B2GP-PLYP-D3(BJ)//ωB97X-D3(BJ) gives the gas-phase dissociative electron attachment e⁻ + Sc(vinyl)3 → Sc(vinyl)2 + C2H3⁻ (remark: not checked against measurements) a thermochemical threshold energy at 0 K of 3.09 eV.
CCSD(T)//ωB97X-D3(BJ) predicts that the gas-phase dissociative ionization e⁻ + ZnCl2(NCMe) → ZnCl(NCMe) + Cl⁺ + 2 e⁻ (NCMe: acetonitrile) (remark: not checked against measurements) has a thermochemical threshold energy at 0 K of 17.58 eV.
CCSD(T)//ωB97X-D3(BJ) predicts that the process TaCl$_{3}$Br$_{2}$(g) + e⁻ → TaCl$_{3}$Br(g) + Br⁺(g) + 2e⁻ (remark: not checked against measurements) has a thermochemical threshold energy at 0 K of 14.57 eV.
ωB97M-V//ωB97X-D3(BJ) predicts that the gas-phase dissociative ionization e⁻ + NbCl4(OiPr) → NbCl3(OiPr)⁺ + Cl + 2 e⁻ (remark: not checked against measurements) has a thermochemical threshold energy at 0 K of 10.03 eV.
B2GP-PLYP-D3(BJ)//ωB97X-D3(BJ) predicts that the gas-phase dissociative electron attachment e⁻ + SiF3(hmds) → SiF2(hmds) + F⁻ (hmds: bis(trimethylsilyl)amido) (remark: not checked against measurements) has a thermochemical threshold energy at 0 K of 3.64 eV.
ωB97M-V//ωB97X-D3(BJ) predicts that the gas-phase dissociative ionization e⁻ + Pt(OH)(dmap) → Pt(dmap)⁺ + OH + 2 e⁻ (dmap: 1-dimethylamino-2-propoxo) (remark: not checked against measurements) has a thermochemical threshold energy at 0 K of 10.29 eV.
CCSD(T)//ωB97X-D3(BJ) gives the gas-phase ion-pair formation e⁻ + CrO2H(OiPr) → CrO2H⁻ + OiPr⁺ (rearranged) + e⁻ (remark: not checked against measurements; some of this molecule's thresholds have a large triples correction) a thermochemical threshold energy at 0 K of 6.97 eV.
CCSD(T)//ωB97X-D3(BJ) gives the gas-phase dissociative electron attachment e⁻ + La(iPrCp) → La⁻ + iPrCp (remark: not checked against measurements; a ground state's spin is unsure; an atom's spin-orbit lowering may be too small) a thermochemical threshold energy at 0 K of 3.67 eV.
CCSD(T)//ωB97X-D3(BJ) predicts that the gas-phase DEA pathway of Fe(CO)$_{3}$(NH$_{3}$) with Fe(CO)$_{2}$(NH$_{3}$)⁻ as the ionic fragment and CO as the neutral fragment (remark: not checked against measurements; some of this molecule's thresholds have a large triples correction; spin-contaminated; a ground state's spin is unsure) has a thermochemical threshold energy at 0 K of 1.24 eV.
r2SCAN-D4//ωB97X-D3(BJ) predicts that the gas-phase dissociative ionization e⁻ + Te(tBu)Cl → TeCl + tBu⁺ + 2 e⁻ (remark: not checked against measurements) has a thermochemical threshold energy at 0 K of 8.60 eV.
CCSD(T)//ωB97X-D3(BJ) predicts that dissociative ionization of gaseous WCl$_{4}$(OH) to WCl$_{4}$⁺ + OH + 2e⁻ by electron impact (remark: not checked against measurements) has a thermochemical threshold energy at 0 K of 11.67 eV.
CCSD(T)//ωB97X-D3(BJ) gives the gas-phase ion-pair formation e⁻ + GeH3(NMe2) → GeH3⁻ + NMe2⁺ (rearranged) + e⁻ (remark: not checked against measurements) a thermochemical threshold energy at 0 K of 7.21 eV.
r2SCAN-D4//ωB97X-D3(BJ) gives the gas-phase dissociative ionization e⁻ + PH(NEtMe)2 → P(NEtMe)2⁺ + H + 2 e⁻ (remark: not checked against measurements) a thermochemical threshold energy at 0 K of 8.44 eV.
PBE0-D3(BJ)//ωB97X-D3(BJ) gives the gas-phase dissociative electron attachment e⁻ + TiH(iPr)3 → TiH(iPr)2⁻ (rearranged) + iPr (remark: not checked against measurements) a thermochemical threshold energy at 0 K of 1.67 eV.
ωB97M-V//ωB97X-D3(BJ) gives the gas-phase ion-pair formation e⁻ + CoCp(NMe3) → Co(NMe3)⁺ + Cp⁻ + e⁻ (remark: not checked against measurements) a thermochemical threshold energy at 0 K of 7.35 eV.
r2SCAN-D4//ωB97X-D3(BJ) predicts that the gas-phase dissociative electron attachment e⁻ + IrCp(CO)(thf) → Ir(CO)(thf)⁻ + Cp (thf: tetrahydrofuran) (remark: not checked against measurements) has a thermochemical threshold energy at 0 K of 2.07 eV.
PBE0-D3(BJ)//ωB97X-D3(BJ) predicts that the gas-phase dissociative ionization e⁻ + Y(OAc)3 → Y(OAc)2 + OAc⁺ (rearranged) + 2 e⁻ (remark: not checked against measurements) has a thermochemical threshold energy at 0 K of 13.75 eV.
CCSD(T)//ωB97X-D3(BJ) predicts that the gas-phase DEA pathway of Co(SiCl$_{3}$)(CO) with Co(CO)⁻ as the ionic fragment and SiCl$_{3}$ as the neutral fragment (remark: not checked against measurements) has a thermochemical threshold energy at 0 K of 2.03 eV.
r2SCAN-D4//ωB97X-D3(BJ) predicts that the gas-phase ion-pair formation e⁻ + SiH(NMe2)3 → SiH(NMe2)2⁻ + NMe2⁺ (rearranged) + e⁻ (remark: not checked against measurements) has a thermochemical threshold energy at 0 K of 8.86 eV.
r2SCAN-D4//ωB97X-D3(BJ) gives the gas-phase ion-pair formation e⁻ + Mo(CO)5(NMe3) → Mo(CO)4(NMe3)⁻ + CO⁺ + e⁻ (remark: not checked against measurements) a thermochemical threshold energy at 0 K of 14.16 eV.
CCSD(T)//ωB97X-D3(BJ) gives the gas-phase dissociative ionization e⁻ + CuCp(C2H4) → CuCp + C2H4⁺ + 2 e⁻ (remark: not checked against measurements) a thermochemical threshold energy at 0 K of 12.40 eV.